Cl4Cs2Mg (#139) (no spin) was studied in r²SCAN, where its ΔE_f equals -2.27 eV/atom.